Computed values

Ir<sub>2</sub>Ca<sub>3</sub>Si<sub>4</sub> (space group No. 12), substitutional tantalum on the calcium site (8-fold site), 1 of 9 replaced / SG4 / average DOS within approximately ±0.4 eV of the Fermi level: 0.432 states/eV per atom
AlGaIn₂P₄ (space group Pm), neutral vacant P site (site 3 of 8), vs. pure elements, 32 atoms/cell / HSE06 (remark: doubtful: it includes the strain energy of another functional's geometry) / defect formation energy: 4.05 eV